[HLE16] Cu4Zn2SiGeSe4Te4 (Amm2) (remark: doubtful: the gap is so narrow that the bands may be inverted): average electron effective mass = 0.14 m₀
[DFT-LDA] AgTlVF6 (F-43m): net magnetization = 0.11 Bohr magnetons per atom
[hybrid DFT (HSE06)] MoMnCo6 (P-6m2) (remark: doubtful): cell volume per atom = 13.1 Å3/atom
[TASK] C4H8N10O8 (P-1), at 6 GPa (remark: doubtful): orientationally averaged effective hole mass (harmonic average) = 3.283 m₀